1. oxygen vacancy with incorporated hydrogen near the interface between amorphous Al<sub>2</sub>O<sub>3</sub> and the amorphous InGaZnO<sub>4</sub> beneath it, a-Al<sub>2</sub>O<sub>3</sub> side of interface 1, d = 1.2 Å: r2SCAN (remark: one site in one model; a metastable level in HSE06; the glass itself may hold the carrier; the passivant doesn't stay bonded at the defect; includes a wider rearrangement of the stack; the same calculation in HSE06 missed its lab check) defect level (+2/+1) above E<sub>V</sub> of a-InGaZnO<sub>4</sub> 1.09 eV
2. oxygen vacancy near the a-SiO<sub>2</sub>/a-InGaZnO<sub>4</sub> interface (model 2), at a depth of 0.5 Å in amorphous InGaZnO<sub>4</sub> from interface 1, with 1 In, 1 Si and 1 Zn nearest neighbors: HISS (remark: one site in one model; a metastable level in HSE06; the glass itself may hold the carrier; includes a wider rearrangement of the stack; not converged with the cell's size; the same calculation in HSE06 missed its lab check) defect level (+1/0) above E<sub>V</sub> of a-InGaZnO<sub>4</sub> 3.09 eV
3. interstitial H near the interface of amorphous HfO2 on amorphous InGaZnO4, 5.6 Å into the amorphous HfO2 from interface 2, bonded to 1 O at charge +1, bonded to 2 Hf at charge -1: r2SCAN (remark: one site in one model; one charge is only metastable; the same calculation in HSE06 missed its lab check) defect level (+1/-1) above E<sub>V</sub> of a-InGaZnO<sub>4</sub> 2.81 eV